Computed values

We ran r2SCAN on HSE06 geometries on the (V_O + H_i) complex in HfSiO4 (hafnium silicate) in I41/amd (charge -2, spin 1/2, about C1 symmetry, nucleus: Si with 4 O at 1.58 to 1.64 Å, 3.23 Å from the atom with the most spin) (remark: the isotropic part lacks core polarization) and found that its A_iso(²⁹Si) is -13.9 MHz and its anisotropic ²⁹Si hyperfine constant b (A∥ = a + 2b) is -1.03 MHz. We ran PBEsol on HSE06 geometries on the Fe_i defect in alpha-quartz silica (charge +1, spin 3/2, about C2 symmetry, nucleus: Si with 4 O at 1.59 to 1.65 Å, 2.73 Å from the atom with the most spin) (remark: the isotropic part lacks core polarization) and found that its A_iso(²⁹Si) is 2.61 MHz and its anisotropic ²⁹Si hyperfine constant b (A∥ = a + 2b) is -0.71 MHz. When the (Ag_Si + H_i) complex in diamond cubic silicon in Fd-3m (charge -1, spin 1/2, about Cs symmetry, nucleus: Si with 4 Si at 2.36 to 2.37 Å, 3.84 Å from the atom with the most spin, mean of 2 alike) is calculated with hybrid DFT (HSE06) (remark: not fully relaxed; the isotropic part lacks core polarization), the A_iso(²⁹Si) is -28.7 MHz and the anisotropic ²⁹Si hyperfine constant b (A∥ = a + 2b) is -4.19 MHz. We ran PBEsol on HSE06 geometries on the (C_N + V_N) complex in Si2N2O (disilicon dinitride oxide) in Cmc21 (charge +3, spin 1/2, about C1 symmetry, nucleus: Si with 1 O at 1.61 Å and 3 N at 1.71 to 1.74 Å, 4.43 Å from the atom with the most spin) (remark: the isotropic part lacks core polarization) and found that its A_iso(²⁹Si) is -5.32 MHz and its anisotropic ²⁹Si hyperfine constant b (A∥ = a + 2b) is -0.69 MHz. We ran hybrid DFT (HSE06) on O on C's site next to interstitial H in 4H-SiC in P63mc (4H polytype, charge 0, spin 1/2, on the quasi-cubic site of C, about C1 symmetry, nucleus: Si with 1 H at 1.55 Å and 3 C at 1.86 to 1.90 Å, 3.29 Å from the atom with the most spin) (remark: this charge is never the stable one; the isotropic part lacks core polarization) and found that its A_iso(²⁹Si) is -242 MHz and its anisotropic ²⁹Si hyperfine constant b (A∥ = a + 2b) is -23.1 MHz. When the Fe_Si defect in β-silicon nitride (charge -2, spin 2, about Cs symmetry, nucleus: Si with 4 N at 1.65 to 1.75 Å, 2.99 Å from the atom with the most spin) is calculated with PBEsol on HSE06 geometries (remark: the isotropic part lacks core polarization), the A_iso(²⁹Si) is -0.99 MHz and the anisotropic ²⁹Si hyperfine constant b (A∥ = a + 2b) is -0.54 MHz. We ran hybrid DFT (HSE06) on the V_Ge defect in zinc-blende Si0.5Ge0.5 (an ordered alloy, charge -2, spin 1, about D2d symmetry, nucleus: Si with 4 Ge at 2.40 to 2.44 Å, 4.24 Å from the atom with the most spin, mean of 4 alike) (remark: a lower, rearranged state exists; the state is in doubt; the isotropic part lacks core polarization) and found that its A_iso(²⁹Si) is -16.4 MHz and its anisotropic ²⁹Si hyperfine constant b (A∥ = a + 2b) is -2.40 MHz.